DFT results

## OH adsorbed on α-quartz SiO2(0001) with 9.7 geminal silanols per nm², coverage 0.70 per nm², intact
HSE06-D3//r2SCAN+rVV10 results
remark: the same calculation in r2SCAN+rVV10 missed its lab check
adsorption energy E_ads (negative = exothermic): -0.41 eV